{"compound": "Rh", "space_group": "Fm-3m", "system": "Rh-site Y impurity at the edge dislocation (b = 1/2⟨110⟩), dislocation with b = 1/2⟨110⟩ lying along ⟨112⟩ in the (111) slip plane, defect–image distance 9.3 Å along the line", "method": "DFT (PBEsol)", "shortest interatomic distance to Y in the bulk crystal [angstrom]": 2.74, "Löwdin charge of Y in the bulk [e]": -0.18}